First-principles data

crystal	symmetry	case	observed	functional	remark	result
Ti2HfCN2	I4mm	neutral Ti-on-Hf antisite, 30-atom cell, from the pure elements	-	PET-OMat-S (machine-learned potential)	-	formation energy 0.2 eV
LiAgTa$_2$O$_6$	R3, No. 146	-	-	GGA-PBE	-	calculated widest gap near the Fermi level 2.492 eV; calculated gap between filled and empty levels 2.492 eV
C40 niobium disilicide	P6$_4$22, No. 181	-	formation enthalpy -138.1 kJ/mol (hexagonal, 298 K)	GGA-PBE	doubtful: it includes the strain energy of another functional's geometry	formation energy -0.6 eV per atom
InGaNSb(11$\bar{2}$0) slab	R3m, No. 160	9.7 Å thick film	-	PBEsol+D3(BJ)	-	density of states within about 0.2 eV of the Fermi level 0.123 states/eV per atom